We ran DFT (r2SCAN) on In4N3P [R3m] and found that its V/N is 18 Å³/atom. When NbMoC2 [P-6m2] is calculated with DFT (r2SCAN), the V/N is 11 Å³/atom.